Calculated properties

formula & space group & case & functional & density of states within about 0.2 eV of the Fermi level [states/eV per atom] \\
\hline
Mg₄LaAl₃ & P4/mmm, tetragonal & (100) plane strained biaxially by -1% & LDA & 0.360 \\